DFT results

According to HSE06, In_i near the a-Al2O3/a-InGa3Zn2O8 interface (1.7 Å into the amorphous InGa3Zn2O8 from interface 1, bonded to 5 O at charge +3, bonded to 3 O + 1 Zn at charge +1) (remark: one site in one model; includes a wider rearrangement of the stack; not converged with the cell's size; this method missed its lab check) has a disproportionation energy U_eff for 2 D^q → D^(q+1) + D^(q−1), q = +2 of -1.24 eV. At the transition-state theory on RPBE with r2SCAN+rVV10's prefactor level, the isolated Cu adatom on Au(111) at an A step (square microfacet) (remark: the same calculation in r2SCAN+rVV10 missed its lab check on barriers) shows a ledge-diffusion hop rate per path along the step bottom at 25 °C of 13000 s⁻¹, a ledge-diffusion hop rate per path along the step bottom at 100 °C of 670000 s⁻¹, a ledge-diffusion hop rate per path along the step bottom at 250 °C of 6.2e+07 s⁻¹ and a ledge-diffusion hop rate per path along the step bottom at 400 °C of 7.6e+08 s⁻¹. At the HSE06 ΔSCF on r2SCAN geometries level, a Si_Al-Vac_Al pair in rhombohedral AlLaO3 (R-3c) (charge -2, atom: O with 1 Al at 1.81 Å and 4 La at 2.40 to 2.71 Å, 2.0 Å from the defect) (remark: such values missed their lab check) shows a change in oxygen 1s binding energy from its perfect-crystal value of -1.08 eV. At the r2SCAN+rVV10 level, a Si dangling bond (backed by two Si and one O) near the interface of SiO2 on Si(001) under 1.5% biaxial tension (0.7 Å into the Si from interface 2, total charge 0, reaction: Si• + H2 → Si-H + H) (remark: one path at one site in one model; the same calculation in HSE06 missed its lab check) shows a reaction energy ΔEr with non-interacting reactants and non-interacting products of 1.24 eV. According to harmonic transition-state theory on RPBE//rev-vdW-DF2, Ta(CH3)3Cl2* → Ta(CH3)2Cl2* + CH3* on I-precovered, Si-terminated TaSi2(10-12) (6.5 I/nm²) (1.53 nm² cell) (remark: the surface itself rearranges; the layer rearranges into a higher form than its reference, and a lower one may exist; the search may have missed a lower arrangement of the layer; only an estimate, as no saddle converged; may be too fast, as any rise to the separated fragments isn't counted) has a log10 of the reactive sticking probability at 300 °C, assuming no blocking by the layer of -34.2. According to r2SCAN+rVV10, an N atom (in C11H25HfN3; bonded to H, 2 C and Hf) of reacted HfCp(NMe2)3 (turned into C11H25HfN3 (with H2 from the slab, on O)) on hydroxylated β-Ga2O3(010), with 5.8 terminal OH and 5.8 bridging OH per nm² (coverage 0.73 per nm²) (remark: other products may be lower) has a d_N-H of 1.02 angstrom, a d_N-C of 1.47 angstrom, a d_N-Hf of 2.43 angstrom and a vertical position with respect to the top non-H surface atom prior to adsorption of 2.1 angstrom. At the r2SCAN+rVV10 level, Sr and Zr co-doped wurtzite AlN (4.17% and 4.17% of cation sites, respectively) (stress-free, one quasi-random Al44Sr2Zr2N48 cell, uniform polarization reversal through the layered hexagonal structure) shows an average anion displacement during polarization switching, measured against the cations of 1.166 angstrom and a path-averaged effective charge of an anion of -2.98 e. At the harmonic transition-state theory on rev-vdW-DF2 level, splitting of Ir(CH2CHCH)(CO)3* into co-products Ir(CO)3* and CH2CHCH* on the (211) face of iridium (remark: this method missed its lab check on barriers) shows a log10 kf(200 °C) in s⁻¹ of 10.4, a log10 kf(300 °C) in s⁻¹ of 10.8, a log10 kf(400 °C) in s⁻¹ of 11.1 and a log₁₀(k_−1/s⁻¹), reverse step, per site with θ = 1 for each reacting adsorbate, T = 300 °C of -3.5. At the r²SCAN level, a N_i-N_i pair in 2H-AlN (charge 0, C1 symmetry) shows a shortest N–N bond length at the defect of 1.252 angstrom and a net μ_spin of 0 μ_B. According to r2SCAN+rVV10 on rescaled rev-vdW-DF2 geometries, Cu in place of one Al atom 2.9 Å below the Al-terminated NiAl(100) surface (remark: the same calculation in rev-vdW-DF2 missed its lab check on pure metals) has a segregation energy relative to the equivalent site 5.7 Å below the surface (negative if this site is favored) of -0.20 eV. At the DD-r2SCAN level, a Lu_Hf-S_O pair in monoclinic HfO2 (in its lowest form at each charge) (remark: not checked against measurements) shows a relaxation volume in charge state -1 with the Fermi level at the valence band maximum of 7.7 Å3, a relaxation volume in charge state -1 with the Fermi level at the conduction band minimum of 6.5 Å3, a sensitivity of the defect formation energy to biaxial tensile strain in the (001) plane, charge state -1, electron chemical potential at the VBM of -408 meV/% and a slope of defect formation energy vs. tensile strain, uniaxial stress along [100], charge -1, Fermi level at the valence band edge of -72 meV/%. At the B2GP-PLYP-D3(BJ)//ωB97X-D3(BJ) level, the gas-phase ion-pair formation e⁻ + Y(iPr-fmd)3 → Y(iPr-fmd)2⁺ + iPr-fmd⁻ + e⁻ (iPr-fmd: N,N'-diisopropylformamidinato) (remark: not checked against measurements) shows a thermochemical threshold at 0 K of 7.39 eV. At the LDA level, α-In2Se3-type monolayer Ga2Se2Te (Se-Ga-Te-Ga-Se, bottom to top) (in a form that is polar, but stacked as AbBaC, on the polar form's lattice) (remark: not checked against measurements; rough, as the gap is nearly or fully closed; the gap closes away from the polar form, so it's sensitive to the k-mesh; the polar form is unstable) shows an energy relative to the polar phase of 0.47 meV per 5-atom cell. At the r2SCAN+rVV10 level, an IrO2(110)/BaTiO3(001)/IrO2(110) capacitor (P4mm film, O-terminated electrodes) under short-circuit conditions (11 cation planes thick, ending in TiO2, rutile IrO2 strained to fit the film, abrupt single-domain model, polarity named as it started, at the interface that the polarization points toward) (remark: not checked against measurements; the film didn't stay uniform, so its phase and any polarization are only the starting ones) shows an interfacial Ti–O contact density (Ti in the film, O in the electrode) of 6.4 per nm², a minimum distance between Ti in the film and O in the electrode of 1.86 angstrom, a ⟨d⟩ of Ti(film)–O(electrode) contacts of 2.04 angstrom, an interfacial O–Ir contact density (O in the film, Ir in the electrode) of 5.1 per nm², a minimum distance between O in the film and Ir in the electrode of 2.02 angstrom and a ⟨d⟩ of O(film)–Ir(electrode) contacts of 2.04 angstrom. According to PBEsol at r2SCAN's lattice, a Ga_As-Li_i pair in cubic AsGa (charge -1, C3v symmetry, local vibrational mode: the 2nd highest of 3, 2-fold degenerate) has a harmonic wavenumber for a supercell of 64 lattice sites with single-k-point sampling of 345 cm^-1. At the RPBE//r2SCAN+rVV10 level, Si(111), each top Si atom capped by one F, after adsorption of 5.2 F nm⁻² (1.15 nm² cell) (remark: a rebuilt layer, which a real surface needn't reach; r2SCAN+rVV10 missed its lab check on level shifts) shows a vacuum level shift relative to the unmodified surface, referenced to the electrostatic potential deep in the slab of -0.23 eV.